Computed values

[one-shot HSE06 on r2SCAN+rVV10 orbitals and geometries] free-standing (11-20) film of 3 cation layers cut from hexagonal (P-3m1) La2O3, hkl relative to a 3.9 Å × 3.9 Å × 6.1 Å cell, unpassivated (remark: not checked against measurements; the k-mesh can miss a band edge): electron affinity (from the bulk band edge, mean of both faces) = -0.23 eV
[HSE06 on r2SCAN+rVV10 geometries] free-standing (100)-cut membrane of rutile-structured TiO₂ (P42/mnm) comprising 6 cationic layers, -2% in-plane biaxial strain, unpassivated (remark: not checked against measurements; the k-mesh can miss a band edge): electron affinity (from the bulk band edge, mean of both faces) = 5.15 eV
[one-shot HSE06 on r2SCAN+rVV10 orbitals and geometries] a free-standing (110) film of 8 cation layers cut from polar orthorhombic (Pca21) ZrO2, polar axis c, with 1 HF taken up on each face per 37 Å² cell (remark: not checked against measurements; sensitive to the arrangement of H; the k-mesh can miss a band edge): electron affinity (from the bulk band edge, mean of both faces) = 2.67 eV
[one-shot HSE06 on r2SCAN+rVV10 orbitals and geometries] m-HfO₂ (1̄11) slab in vacuum (P21/c, 3 cation layers), after adsorption of 4 H₂O per 44 Å² on each of the two surfaces (remark: not checked against measurements; some molecules are loosely bound and turn easily; sensitive to the arrangement of H; the k-mesh can miss a band edge): electron affinity (from the bulk band edge, face with the higher vacuum level) = 0.45 eV, electron affinity (from the bulk band edge, face with the lower vacuum level) = 0.42 eV